DFT-r2SCAN predicts that the O–Ga complex (Oᵢ–Ga_{In}) in c-indium(III) oxide (charge state +1, C1 symmetry) has an O-O bond distance at the defect site of 1.353 Å and a net spin magnetic moment of 1 μB.
r2SCAN+rVV10 predicts that the reaction Si-CH3 + H2S → Si-SH + CH4 of one molecule with one Si-CH3 bond in amorphous porous organosilicate (SiCOH) with a 2:3 molar ratio of methyl groups to silicon (Si₂₇C₁₈O₄₅H₅₄ structural model) (single site chosen for a low-energy product: bond length 1.84 Å, Si under attack with 3 O and 1 C neighbors, departing C with 3 H and 1 Si neighbors and angles to the bond of 109°, 111° and 113°) (remark: not checked against measurements; the glass is a bond-switching model) has an energy of the pre-reaction complex relative to the gas-phase molecule and the bare glass of -0.36 eV.
RPBE on r2SCAN geometries predicts that Liᵢ migration in titanium diboride (TiB₂) in No. 191 (remark: not checked against measurements; may not be converged with the cell's size) has a dissolution energy of Li at the rate-limiting saddle point (reference: bulk lithium) of 6.62 eV.
r2SCAN+rVV10 gives zirconium-doped wurtzite AlN (6.25% of the cation sites) with 2.08% compensating cation vacancies ((0001) film, 0% biaxial strain, Al₄₄Zr₃N₄₈ SQS cell, homogeneous polarization switching via the h-BN-like structure) an average anion displacement relative to the cations of 1.118 Å and a mean effective charge of an anion over its switching displacement of -2.99 e.
rev-vdW-DF2 gives CH₃CH(CH₂)CH₃ on Al-terminated ZrAl₃(110) with the ZrAl₃-type (D0₂₃) structure a net charge of the adsorbed species by Bader analysis of -0.75 e, a ΔΦ (after minus before adsorption) at one adsorbate per 1.47 nm² of -0.06 eV and a largest harmonic frequency of the adsorbed species of 3003 cm^-1.
DFT-r2SCAN gives the H–Se complex (Hᵢ–Se_{As}) in cubic gallium arsenide (charge 0, C3v symmetry, local vibrational mode: the 2nd highest of 2, a bend or wag of H across its bond to Ga, 2-fold degenerate) a harmonic frequency shift on replacing the defect's hydrogen with deuterium of -217.5 cm^-1 and a harmonic frequency ratio r = ω(H)/ω(D) for deuterium substitution of the defect's hydrogen of 1.407.
DFT (LDA) predicts that tetragonal (P42/nmc) ZrO₂ co-doped with 3.12 at.% La and 3.12 at.% V (cation basis) (relaxed lattice parameters and positions (zero stress), one Zr₃₀LaVO₆₄ SQS, no configurational averaging) (remark: the same calculation in r2SCAN+rVV10 missed its lab check) has an energy referenced to the polar Pca21 structure of -23.5 meV per formula unit.
r2SCAN+rVV10 gives EtOH adsorbed on hydroxylated MgO(111), with 13.1 bridging OH per nm² (coverage 1.09 per nm², intact) a minimum H···O distance of the O–H···O hydrogen bonds donated by the adsorbate of 1.72 Å, a largest change in O-H bond length on adsorption of 0.033 Å, a largest Δd(C-C) on adsorption of 0.011 Å and a largest change in C-O bond length on adsorption of -0.011 Å.
DFT-PBEsol predicts that the band of the rock of CH3 bonded to C (mixed with the rock of CH2 bonded to C and O; the highest in wavenumber of 3 such; one mode per cell) at the reacting site after the step O-H* + SiMe3(OEt) → O-SiMe2(OEt)* + CH4 on a-SiO₂ (4.1 OH/nm²) (cell area 1.5 nm²) (remark: not checked against measurements; one small patch, and a learned potential made the glass; the product may have lower forms; rough, from few k-points) has an infrared band strength per cell, summed over the two in-plane axes of 15 km/mol.
DFT-r2SCAN predicts that C on the O site in hafnia (HfO₂) in No. 29 (on O bonded to 4 Hf at 2.18 Å on average, magnetization 0 μB per cell at charge +6 and 1 μB per cell at charge +5, not the lowest-energy form at charge +6) (remark: it has rearranged away from the named sites; one charge is never the lowest (negative U); an unsure charge correction; the carrier changes its orbital on the way; a lower structure may be missing; from an extrapolated curve; such barriers missed their lab check, and real ones can be far lower) has a classical hole capture barrier at charge +5 from the configuration coordinate diagram of 0.13 eV.
r2SCAN on HSE06 geometries predicts that Al on the B site in h-boron nitride (at the measured lattice, charge -1, spin 1/2, about Cs symmetry, nucleus: Al with 3 N at 1.78 to 1.79 Å, part of the defect, 2.42 Å from the atom with the most spin) (remark: this charge is never the stable one; the isotropic part lacks core polarization) has an a_iso(²⁷Al) of 382 MHz and a ²⁷Al anisotropic hyperfine constant b (A∥ = a + 2b) of 28.2 MHz.
DD-PBE0 on HSE06 geometries gives Os on the Si site in β-silicon nitride (charge -1, spin 1/2, about Cs symmetry, nucleus: Si with 4 N at 1.68 to 1.76 Å, 2.97 Å from the atom with the most spin, mean of 2 alike) a net spin within the atom's Voronoi cell of 0.009 electrons.
r2SCAN+rVV10 predicts that polar orthorhombic (Pca21) Hf₀.₅Zr₀.₅O₂ with Ba on 3.12% of the cation sites and compensating vacancies on 1.56% of the O sites (coherent with the (111) plane of the polar phase at 0% biaxial strain, in its own most stable orientation, one SQS supercell (Zr₁₆Hf₁₅BaO₆₃)) (remark: not checked against measurements) has a total energy difference with respect to the Pca2_1 ferroelectric film of 0.0 meV per formula unit.
PBE0-D3(BJ) on r2SCAN+rVV10 geometries predicts that the reaction Hf-O + NH3 → Hf-NH2 + H-O of one molecule with one Hf-O bond in glassy HfAl₂O₅ (r(Hf–O) = 1.95 Å, θ(Hf–O–Al) = 161°, one bond selected for low E_TS, attacked Hf CN = 6 (O), leaving O CN = 1 (Al) + 1 (Hf)) (remark: a learned potential made the glass; the attacked bond doesn't fully break) has a calculated E_g(Γ) at the transition state of 6.39 eV and a calculated supercell band gap at Γ in the product state of 6.47 eV.
DFT-HSE06 predicts that Hf on La's site in hexagonal La2O3 in P-3m1 (net spin 1 μB at charge 0 and 0 μB at charge -1, in a metastable form at charge 0) (remark: one charge is never the lowest (negative U); such energies were too low in their lab check) has a vertical optical ionization energy, electron to the conduction band, initial charge state -1 of 1.26 eV.
DFT-HSE06 gives C on Si's site near the interface of nitrided SiO2 on the polar faces of 4H-SiC (3.2 Å into the 4H-SiC from interface 1, the Si face, (0001), of 4H-SiC against nitrided SiO2, at a site bonded to 4 C, Fermi level at the VBM of 4H-SiC, against graphite and Si) (remark: one site in one model; not checked against measurements) an E_form(q = +1) of 3.86 eV, an E_form(q = 0) of 4.36 eV and an E_form(q = -1) of 7.10 eV.
optB86b-vdW on r2SCAN geometries gives vacancy-mediated K diffusion in tantalum nitride (TaN) in No. 189 (substitutional on the Ta site, paired with a Ta vacancy, chemical potentials limited by the elemental phases or spontaneous vacancy formation, competing compounds neglected) (remark: the same calculation in r2SCAN missed its lab check; may not be converged with the cell's size; diffusion in real samples may be far faster) a diffusion activation energy at the equilibrium vacancy concentration under Ta-rich conditions of 7.04 eV and a diffusion activation energy at the equilibrium vacancy concentration under N-rich conditions of 4.36 eV.
HSE06 on r2SCAN geometries gives the 24 Ga atoms in amorphous In-Ga oxide (In:Ga = 2:1) (defect-free, quenched sample 8) (remark: such values missed their lab check; a learned potential made the glass) a mean absolute ⁷¹Ga quadrupolar coupling constant C_Q over all sites of 15.5 MHz, an average magnitude of C_Q(⁷¹Ga) for the 10 Ga atoms bonded to 4 O of 15.2 MHz and an average magnitude of C_Q(⁷¹Ga) for the 12 Ga atoms bonded to 5 O of 14.3 MHz.
rev-vdW-DF2 gives a single Mn adatom on monolayer 1T-PtSe2 (remark: the same calculation in r2SCAN+rVV10 missed its lab check on metal adatoms; the adatom is metastable, as it's lower once it enters or rearranges the surface) an atomic adsorption energy with respect to the isolated atom (negative means binding) of -2.150 eV.
HSE06 + one-dimensional multiphonon theory gives the vacancy–O complex (v_{N}–O_{N}) in wurtzite gallium nitride (total magnetic moment 0 μB for q = +2 and 1 μB for q = +1, metastable configuration at q = +2) (remark: the pair isn't bound at some charges; from an extrapolated curve; such values missed their lab check badly, and real capture can be far faster) a direct multiphonon electron capture cross-section at 300 K, charge state +2 of 6.8e-14 cm², a direct multiphonon electron capture cross-section at 150 K, charge state +2 of 1.5e-13 cm², a direct multiphonon electron capture cross-section at 450 K, charge state +2 of 4.1e-14 cm², a direct multiphonon rate coefficient for electron capture at T = 300 K into the defect with initial charge q = +2 of 1.8e-06 cm³/s and a thermal activation energy of σ_n near 300 K, electron capture at q = +2 of -0.03 eV.
DFT-r2SCAN predicts that vacancy-mediated Ta diffusion in rhodium silicide (RhSi) in No. 62 (at a Rh lattice site with a paired Rh vacancy, cell axes ordered b < a < c) has a tantalum Bader net charge in the minimum-energy state of 1.28 e, a m_Ta, lowest-energy state of 0 μB, a relaxation volume in the lowest-energy state of 0.7 Å3, a minimum Ta-Si distance in the ground state of 2.54 Å and a minimum Ta-Rh distance in the ground state of 2.67 Å.
DFT-PBEsol predicts that a single Cu atom adsorbed on a pseudomorphic Mo bilayer on Ru(0001) (remark: not checked against measurements; the search for paths was incomplete; a lower route may have been missed; the adatom is partly embedded, or the surface buckles under it; probably depends on the cell's size; the added element's arrangement is assumed) has an adatom migration barrier for hopping in the most favourable direction of 0.493 eV and a second-lowest directional hopping barrier for surface diffusion of 0.493 eV.
optB88-vdW//rev-vdW-DF2 predicts that the reaction Ti(N(CH3)2)3(Cp)* → Ti(N(CH3)2)2(Cp)* + N(CH3)2* on Si-terminated TiSi(210) (axes b < c < a) (remark: the same calculation in rev-vdW-DF2 missed its lab check) has an energy barrier for the surface reaction from the adsorbed initial state of 0.63 eV and a transition-state energy referenced to the vapor-phase reactant of -0.71 eV.
DD-PBE0 on HSE06 geometries predicts that a Nb substitutional in cubic diamond (carbon) (charge -1, spin 1, about Td symmetry, nucleus: C with 4 C at 1.54 Å, 4.36 Å from the atom with the most spin, mean of 12 alike) has an isotropic ¹³C hyperfine coupling constant of 1.71 MHz, a dipolar ¹³C hyperfine coupling constant T (A∥ = a_iso + 2T) of 0.25 MHz and a net spin within the atom's Voronoi cell of 0.002 electrons.
DFT-HSE06 predicts that the S–Fe complex (S_{O}–Fe_{Ga}) in monoclinic gallium(III) oxide (most favourable atomic arrangement for each defect charge) (remark: the supercell may bias an open shell's anisotropy; not checked against measurements) has a biaxial strain coefficient of the formation energy, (001) plane, tensile strain positive, charge state q = 0 of -130 meV/% and a strain coefficient of the formation energy for uniaxial stress along [100], tension positive, charge state q = 0 of -10 meV/%.
DFT-r2SCAN gives an O atom (bonded to 2 Ga and 2 Zn; 3.84 Å from the defect) at interstitial H (charge -1; as H on metal; nearest metals Ga at 1.6 Å, Zn at 2.5 Å, Zn at 3.0 Å, Zn at 3.1 Å and Zn at 3.2 Å) in Ga-Zn-O in the amorphous phase (Ga:Zn at. ratio 2:1) (remark: not checked against measurements; a learned potential made the glass; usually not the lowest form at this charge; without the cell's charged background, about 0.2 eV higher per unit of positive charge; with the core hole its sign may differ) an O 1s binding energy shift without final-state effects, relative to the O average in the defect-free film of 0.21 eV and a defect-induced initial-state shift in the O 1s binding energy of the same atom of 0.02 eV.
DD-r2SCAN gives an O self-interstitial in monoclinic zirconium dioxide (total magnetic moment 1 μB for q = -1 and 0 μB for q = -2) (remark: one charge is never the lowest (negative U); such values missed their lab check) a PL band width W(0 K) for electron capture by the -1 state of 0.66 eV.
BEEF-vdW on rescaled rev-vdW-DF2 geometries predicts that O migration (outward) at ZrSi₂(021) (Si termination) (axes c < a < b, the most weakly bound atom of an adsorbed layer of 9.8 O atoms/nm² (6 per cell), with the others left on the surface, from its most stable site up to 2.58 Å deep to that on the surface) (remark: not checked against measurements; metastable, as a structure with a displaced host atom lies lower; magnetic, but relaxed without spin) has an overall barrier height excluding zero-point energy of 0.29 eV.
r2SCAN+rVV10//rev-vdW-DF2 predicts that MoO/Si-terminated Mo₃Si(110) with an O precoverage of 11.8 nm⁻² (surface cell area 1.35 nm²) (remark: the same calculation in rev-vdW-DF2 missed its lab check on clean surfaces; the surface itself rearranges; the layer rearranges into a higher form than its reference, and a lower one may exist; the layer has a lower arrangement that the search missed; the clean surface was searched harder than the layer) has a coverage-induced change in adsorption energy from the clean surface (positive if weaker) of 0.34 eV.
LAK + Landauer transport predicts that the Σ7(321)[1̄11] symmetric tilt GB of CsCl-type NiAl with Ru replacing Al (1.09 solute atoms/nm²) (remark: the same calculation in r2SCAN missed its lab check on pure metals' clean boundaries; may not be converged) has an impurity-induced excess boundary resistance (resistance × area) of 0.188 fΩ m², a RA product of 0.978 fΩ m², an average reflection probability R of 50.5 % and a ballistic Landauer conductance per unit area of 0.5162 ×10¹⁵ S/m².
rev-vdW-DF2 gives CF₃C(O)O* on Ir(100) a minimum adsorbate–surface O–Ir distance of 2.09 Å, an adsorbate O–C bond length of 1.26 Å, an intramolecular C–C bond length of the adsorbed species of 1.55 Å and a longest C–F bond in the adsorbed species of 1.35 Å.
DFT-HSE06 gives an O vacancy with added Se near the interface of amorphous SiO2 on amorphous InGaZnO4 (0.8 Å into the amorphous InGaZnO4 from interface 1) (remark: one site in one model) a total spin magnetic moment (q = 0) of 0.00 μB, a d_min of the Se atom (bond to Si, q = 0) of 2.256 Å and an IAO atomic charge of Se for the defect in charge state 0 of -0.33 e.